Computed values

As at the Si position next to vanadium at the Si position in 4H-silicon carbide (P6₃mc, hexagonal) (lowest-energy configuration for each charge state) was studied in HSE06 (remark: not checked against measurements), where its transition level above the valence band top at a hydrostatic volume change of -1.5% (+1/0) equals 1.606 eV, its transition level above the valence band top at a hydrostatic volume change of +1.5% (+1/0) equals 1.506 eV, its transition level above the valence band top at -2% biaxial strain in the (001) plane (+1/0) equals 1.598 eV, its transition level above the valence band top at +2% biaxial strain in the (001) plane (+1/0) equals 1.347 eV, its transition level above the valence band top at -1% strain under uniaxial stress along [100] in the most favourable orientation (+1/0) equals 1.522 eV and its transition level above the valence band top at +1% strain under uniaxial stress along [100] in the most favourable orientation (+1/0) equals 1.506 eV.